Calculated properties

wurtzite ZnO alloyed with Li and Y at 8.33% and 8.33% of the cation sites, respectively, stress-free, one quasi-random Zn40Li4Y4O48 cell, single domain by r2SCAN (remark: the same calculation in r2SCAN+rVV10 missed its lab check) => 33 component of the piezoelectric strain tensor d 23.0 pm/V, 31 component of the piezoelectric strain tensor d -10.5 pm/V, 15 component of the piezoelectric strain tensor d -14.6 pm/V, effective thin-film piezoelectric constant d33,f, clamped in plane, along c 10.15 pm/V
wz-ZnO with Sn and compensating vacancies on 2.08% and 2.08% of the cation lattice sites, respectively, stress-free, one quasi-random Zn46SnO48 cell, single domain by r2SCAN+rVV10 (remark: this method missed its lab check) => 33 component of the piezoelectric strain tensor d 15.9 pm/V, 31 component of the piezoelectric strain tensor d -7.0 pm/V, 15 component of the piezoelectric strain tensor d -13.8 pm/V, effective thin-film piezoelectric constant d33,f, clamped in plane, along c 7.98 pm/V
polar Pca2₁ phase of HfO2 with 3.12 cat.% Al and 3.12 cat.% P, stress-free, one quasi-random Hf30AlPO64 cell, single domain, axis 1 the long one and 3 along the polarization as counted from fluorite by PBEsol (remark: not checked against measurements; a more distorted form of the stress-free polar phase is lower) => 33 component of the piezoelectric strain tensor d -1.5 pm/V, 31 component of the piezoelectric strain tensor d -5.2 pm/V, 32 component of the piezoelectric strain tensor d -2.2 pm/V, 15 component of the piezoelectric strain tensor d -4.1 pm/V, 24 component of the piezoelectric strain tensor d 9.9 pm/V, effective thin-film piezoelectric constant d33,f, clamped in plane, along c -3.74 pm/V